compound & symmetry & system & theory & calculated bandgap energy [eV] \\
\hline
antiperovskite Sr₃PbO & Pm3̄m & - & HSE & 0.17 \\
W₂CoCu & Pmm2 & with the lattice vectors of W₂CoPt & AM05 & 0.00 \\